## CuGa2AsSe2 [I-4m2]
Boltzmann equation in r2SCAN results
wave-like tunneling fraction of the lattice thermal conductivity at 300 K from the Boltzmann transport equation with r2SCAN: 1.12 %
ratio of largest to smallest principal lattice thermal conductivity at 300 K from the phonon Boltzmann equation at the r²SCAN level: 1.51
κ_lat along the lowest-conductivity axis (T = 300 K, BTE, r²SCAN): 7.16 W/m·K
r2SCAN BTE mode-averaged phonon linewidth normalized by frequency at 300 K: 1.47 %
average lattice thermal conductivity at 300 K (r2SCAN): 9.58 W/m·K

## Al4V2O9 [P-3c1]
r2SCAN+U results
shear modulus: 128 GPa
E: 328 GPa

## hexagonal close-packed Zr
r2SCAN, with independent particles results
film extinction coefficient at 193 nm: 2.12
optical constant n of the film at a wavelength of 193 nm: 0.71

## S2TeZn3(010) surface [Cc]
r2SCAN meta-GGA results
ionization energy: 5.86 eV